DFT results

Crystal & Space group & Case & Functional & Result \\
\hline
(10-10) MnNi3Zn2 surface & P-3m1 & 7.0 Å thin film & HSE12 & magnetic moment 1.08 Bohr magnetons per atom \\
TlNiGaF6 & P312 & neutral Li interstitial, 27-atom cell & mBEEF & total spin moment ms of the cell 5 μ_B; maximum spin magnetic moment on a single atom 1.535 μ_B \\
Ti5Te4 & I4/m & - & optPBE-vdW & DOS within ~0.4 eV of EF 0.955 states/eV per atom \\
Al2AsSb & Pmc21 & - & GGA-PBEsol & hole effective mass mh* harmonically averaged over directions 0.242 m_e; Hill-averaged shear modulus GH 32.16 GPa; Young's modulus E in the Hill approximation 82.24 GPa; Voigt-Reuss-Hill Poisson ratio ν_VRH 0.279; theoretical Vickers hardness (Hv, empirical model) 4.856 GPa \\